DFT results

Crystal; Symmetry; experiment; Method; Result
Li4AgI5; I-4; -; r2SCAN+rVV10; "density 3.94 g/cm³; E_compound − E_competing phases 7 meV atom⁻¹; cohesive energy (E_coh) 2.83 eV atom⁻¹"
Fe5O7; Cm, monoclinic; -; r2SCAN+U; "density 5.54 g/cm³; E_compound − E_competing phases 126 meV atom⁻¹"
ZnTe; R3m, rhombohedral; "ZnTe (F-43m): cohesive energy 109 kcal/mol; ZnTe (zincblende, F-43m): density 5.636 g/cm³"; DFT-PBE; "density 6.04 g/cm³; E_compound − E_competing phases 307 meV atom⁻¹; cohesive energy (E_coh) 1.92 eV atom⁻¹; density of states at the Fermi energy 0.12 per eV per atom"
Na2NiRhO6; R3, rhombohedral; -; r2SCAN+U; "density 4.40 g/cm³; E_compound − E_competing phases 94 meV atom⁻¹"
NiBi3; Pnma, orthorhombic; density 10.9 g/cm³ (single crystal, X-ray density, X-ray diffraction); r2SCAN+rVV10; "density 10.90 g/cm³; E_compound − E_competing phases 13 meV atom⁻¹; cohesive energy (E_coh) 3.13 eV atom⁻¹; density of states at the Fermi energy 0.46 per eV per atom"
CaFeO2Br; P4/nmm, tetragonal; -; r2SCAN+rVV10; "density 4.11 g/cm³; cohesive energy (E_coh) 4.92 eV atom⁻¹"
Ba2LuNbO6; I4/m, tetragonal; -; DFT-r2SCAN; "density 7.19 g/cm³; E_compound − E_competing phases -85 meV atom⁻¹; cohesive energy (E_coh) 6.60 eV atom⁻¹"
LuCo4P3; P4/mmm; -; DFT-r2SCAN; "density 8.51 g/cm³; cohesive energy (E_coh) 4.94 eV atom⁻¹; density of states at the Fermi energy 0.52 per eV per atom"
N3S4Cl; Fmm2, orthorhombic; -; r2SCAN+D4; "density 2.08 g/cm³; E_compound − E_competing phases 413 meV atom⁻¹"
Bi2CdS4; C2/m; -; r2SCAN+rVV10; "density 6.41 g/cm³; E_compound − E_competing phases -2 meV atom⁻¹; cohesive energy (E_coh) 3.23 eV atom⁻¹"
SrAu2O4; I41/a, tetragonal; -; DFT-r2SCAN; "density 9.21 g/cm³; E_compound − E_competing phases -220 meV atom⁻¹; cohesive energy (E_coh) 4.10 eV atom⁻¹"
Fr2MgSnTe4; C2/c, monoclinic; -; r2SCAN+rVV10; "density 5.23 g/cm³; E_compound − E_competing phases 8 meV atom⁻¹"